Calculated properties

According to PBEsol, the point defect P_{Si} (site 5 of 7) in Si₇C (Pm) (3.57% P substitution) has a DOS within ~0.4 eV of EF of 0.151 states/eV per atom.
According to mTASK, TiIn (Pmma) has a DOS within ~0.2 eV of EF of 0.801 states/eV per atom.
According to WC, a (11-20)-oriented surface of La₃P₂S (P-3m1) (6.3 Å thick layer) (remark: doubtful: it includes the strain energy of another functional's geometry) has a specific surface energy of 1.4 J/m^2.
According to HSEsol, a sheet of ZrTeHI (remark: doubtful) has a CBM depth below vacuum of 2.5 eV.
According to HSE06, Al substituting for Ga in OsGa2 (Fddd) (1 in 24) has an energy of substitution of -0.6 eV.
According to r2SCAN, the point defect As_{Te} (6-fold site) in cesium yttrium zinc telluride (CsYZnTe₃) (Cmcm) (1 in every 18 substituted) has an energy of substitution of 1.9 eV.
At the r2SCAN level, the neutral point defect Cᵢ in Ca₂Pd₃Au intermetallic (R-3m) (24 atoms per supercell) shows a greatest distance moved by any host atom of 0.444 angstrom.
According to HSE06, the point defect Y_{Hf} (site 2 of 2) in Hf₄GaGeC₂ (P-6m2) (1 in every 16 substituted) has a DOS within ~0.4 eV of EF of 0.257 states/eV per atom.
According to HSE06, Si substituting for Ga (site 3 of 3) in Ga3AlP2As2 (Pm) (8.33% Si) has a calculated maximum bandgap in the neighbourhood of the Fermi energy of 1.910 eV and a calculated E_gap (HOMO-LUMO) of 0.000 eV.
At the r2SCAN level, a sheet of Cu₂Sb₂Se₅ shows a DOS within ~0.4 eV of EF of 0.537 states/eV per atom.
At the rev-vdW-DF2 level, a (100)-oriented surface of Pd₅Au₇ intermetallic (C2/m) (6.4 Å thick layer) (remark: doubtful) shows a DOS within ~0.2 eV of EF of 0.763 states/eV per atom.
According to PBEsol, a neutral C-on-Ge antisite (site 1 of 2) in SnSi4C3Ge2 (P3m1) (30-atom cell) has a DOS within ~0.4 eV of EF of 0.131 states/eV per atom.
According to optB88-vdW, a (100) film of KAuBr3 (about 11 Å thick (on the ordered crystal's own axes), with Cl for the outermost Br) has an ionization energy of 5.5 eV.
According to r2SCAN, PtNi₃ intermetallic (Cmmm) has a DOS within ~0.4 eV of EF of 1.128 states/eV per atom, a spin polarization near the Fermi level of -73.39 % and a largest on-site spin moment of 0.875 μB.
At the PBEsol level, Al substituting for Mg in MgO2 (Pa-3) (1 in 16) shows a net spin magnetization integrated over the cell of 1 μB and a largest on-site spin moment of 0.065 μB.
According to r2SCAN, the neutral point defect v_{Pd} in Mg₃Pd intermetallic (P6₃cm) (24-atom cell, Mg-rich growth conditions) has a formation energy of 0.7 eV.